Simulation summary

## fluorinated monoclinic HfO2(-111), with 18.3 F per nm², reaction Hf* + F* + H2O(g) → Hf(OH)* + HF(g) at a top Hf atom (originally bonded to 6 F; already out on the surface, 6.3 Å from its lattice site), in a rebuilt form of the surface, 1.31 nm² cell
rev-vdW-DF2//r2SCAN+rVV10 results
remark: not checked against measurements; the surface has many rebuilt forms, and lower ones may exist; the surface is metastable, as it has a lower form
energy of reaction for ligand uptake: 0.50 eV

## amorphous-state ZrF4, reaction Zr(CH3)3* + F* + Al(CH3)3(g) → Zr(CH3)4* + AlF(CH3)2(g) at a top Zr atom (originally bonded to 6 F), cell area 1.39 nm²
r2SCAN+rVV10 results
remark: not checked against measurements; one site of one small amorphous model
energy of reaction for ligand uptake: 1.64 eV

## β-ZrF4(100) with one added ZrF4 unit, reaction Zr(OCH3)* + F* + Si(CH3)3(OCH3)(g) → Zr(OCH3)2* + SiF(CH3)3(g) at the added Zr atom (originally bonded to 6 F), 1.54 nm² cell
HSE06-D3(BJ)//r2SCAN+rVV10 results
remark: not checked against measurements; a state may be metastable
energy of reaction for ligand uptake: -0.43 eV

## (110) face of alpha-PdCl2, reaction Pd* + Cl* + H2O(g) → Pd(OH)* + HCl(g) at a top Pd atom (originally bonded to 4 Cl), cell area 1.55 nm²
r2SCAN+rVV10 results
remark: not checked against measurements
energy of reaction for ligand uptake: 0.80 eV